With HSE06 hybrid DFT, we obtain for a (11-20)-oriented Zr3YC2S2 surface (P3m1, trigonal) (3.4 Å film) (remark: doubtful: it includes the strain energy of another functional's geometry) a specific surface energy of 1.6 J/m². With DFT-LDA, we obtain for a (110)-oriented NiThSi surface (I41md, tetragonal) (5.7 Å film) (remark: doubtful: it includes the strain energy of another functional's geometry) a specific surface energy of 1.7 J/m². Calculations on a (110)-oriented Mo2Nb surface (I4/mmm, tetragonal) (11.2 Å film) with HISS (remark: doubtful: it includes the strain energy of another functional's geometry) yield a specific surface energy of 3.3 J/m². Calculations on a (010)-oriented CoNb2Si2 surface (C2/m, monoclinic) (3.7 Å film) with HSE12s (remark: doubtful: it includes the strain energy of another functional's geometry) yield a specific surface energy of 2.8 J/m². With HSE06 hybrid DFT, we obtain for the (311) surface of CaF2 (Fm-3m) (11.5 Å film) a specific surface energy of 1.0 J/m². Measurements on CaF2 (Fm-3m) find a surface energy of 0.45 J/m² (experimental). Calculations on a (11-20)-oriented Ni4Co2Fe surface (R3m, rhombohedral) (3.7 Å film) with EAM (force field) yield a specific surface energy of 2.1 J/m². With HSE06 hybrid DFT, we obtain for the (11-20) surface of In3AlSb4 (P3m1) (11.3 Å film) a specific surface energy of 0.4 J/m². Calculations on a (110)-oriented AlV8Ge2 surface (C2/m, monoclinic) (7.9 Å film) with HISS (remark: doubtful: it includes the strain energy of another functional's geometry) yield a specific surface energy of 2.9 J/m². With HSE06 hybrid DFT, we obtain for a (11-20)-oriented Zr2S surface (P-3m1, trigonal) (10.6 Å film) (remark: doubtful: it includes the strain energy of another functional's geometry) a specific surface energy of 1.8 J/m². Calculations on a (110)-oriented NiPdPtMo surface (P4mm, tetragonal) (5.7 Å film) with r²SCAN+rVV10 yield a specific surface energy of 2.7 J/m². With r2SCAN meta-GGA, we obtain for a (001)-oriented PtPdAs4 surface (P21/c, monoclinic) (6.0 Å film) a specific surface energy of 0.9 J/m². Calculations on a (100)-oriented TaBa2S2Se2 surface (I4/mmm, tetragonal) (11.9 Å film) with HSEsol (remark: doubtful: it includes the strain energy of another functional's geometry) yield a specific surface energy of 0.6 J/m². With PET-MAD-S 1.6 (machine-learned potential), we obtain for the (100) surface of lithium ozonide (LiO3) (Imm2, orthorhombic) (8.2 Å film) a specific surface energy of 0.3 J/m². Calculations on a (001)-oriented Sn4Ni2Pd surface (C2/m, monoclinic) (15.2 Å film) with DFT (PBEsol) yield a specific surface energy of 1.1 J/m². Calculations on a (11-20)-oriented AuLiH2 surface (R-3m, rhombohedral) (11.0 Å film) with rSCAN (remark: doubtful: it includes the strain energy of another functional's geometry) yield a specific surface energy of 0.4 J/m². With r²SCAN+SOC, we obtain for a (101)-oriented PtMg2 surface (I4/mcm, tetragonal) (6.3 Å film) a specific surface energy of 1.2 J/m². Calculations on a (11-20)-oriented AlGa3P3Sb surface (R3m, rhombohedral) (7.9 Å film) with r2SCAN meta-GGA yield a specific surface energy of 0.7 J/m². Calculations on a (100)-oriented Au4Pd4Cr surface (I4/mmm, tetragonal) (8.4 Å film) with DFT (PBEsol) (remark: not the ground state) yield a specific surface energy of 1.8 J/m². With r²SCAN+rVV10, we obtain for the (100) surface of Al5P3Sb2 (Imm2) (6.1 Å film) (remark: doubtful: it includes the strain energy of another functional's geometry) a specific surface energy of 1.0 J/m². With r2SCAN meta-GGA, we obtain for a (311)-oriented Cu3Au-type Cu3Pd surface (6.6 Å film) a specific surface energy of 1.8 J/m². Calculations on a (110)-oriented Al4GaCo5 surface (P4/mmm, tetragonal) (4.0 Å film) with HSE06 hybrid DFT (remark: doubtful: it includes the strain energy of another functional's geometry) yield a specific surface energy of 1.4 J/m². With vdW-DF3-opt1, we obtain for a (001)-oriented Ag2Ca3F8 surface (P2/m, monoclinic) (9.6 Å film) (remark: doubtful: it includes the strain energy of another functional's geometry) a specific surface energy of 0.5 J/m². With DFT-LDA, we obtain for a (110)-oriented AuIrBa2Ge surface (P4/nmm, tetragonal) (4.3 Å film) (remark: doubtful: it includes the strain energy of another functional's geometry) a specific surface energy of 1.0 J/m². With DFT (PBEsol), we obtain for a (010)-oriented GaCuZr surface (Pnma, orthorhombic) (8.3 Å film) a specific surface energy of 2.0 J/m².